Simulation summary

We ran PBEsol on half-Heusler AuPbSc and found that its mean atomic volume is 23.2 A^3/atom.
We ran PBEsol on FeIr3 (space group P4/mmm) (+2.25% biaxial strain in the (001) plane) and found that its mean atomic volume is 13.7 A^3/atom.
We ran PBEsol on CdHg5Se3Te3 (space group P3m1) and found that its mean atomic volume is 31.6 A^3/atom.
When KRbS (space group P42/mmc) is calculated with HSE06, the mean atomic volume is 36.9 A^3/atom.
We ran HISS on CGe3Pb2Sn2 (space group Pmm2) and found that its mean atomic volume is 25.8 A^3/atom.
We ran HSE06 on CaSbSr (space group I4/mmm) and found that its mean atomic volume is 35.2 A^3/atom.
We ran PBEsol on chalcopyrite cadmium silicon phosphide (under uniaxial strain of +2.4% in the [110] direction) and found that its mean atomic volume is 21.1 A^3/atom.
When wurtzite Si0.5Ge0.5 is calculated with rSCAN, the mean atomic volume is 21.4 A^3/atom.
We ran PET-MAD-S 1.6+D3(BJ) (machine-learned potential) on ordered GaP0.5As0.25Sb0.25 (space group Pmm2) and found that its mean atomic volume is 22.5 A^3/atom.
When BaO3PbSn (space group Cc) is calculated with r2SCAN, the mean atomic volume is 21.6 A^3/atom.
We ran PBEsol on Cs2Li2O4Sn (space group C2/m) and found that its mean atomic volume is 14.8 A^3/atom.
We ran PET-MAD-S 1.6 (machine-learned potential) on ordered In0.4Ga0.6P0.2As0.8 (space group R3m) and found that its mean atomic volume is 24.5 A^3/atom.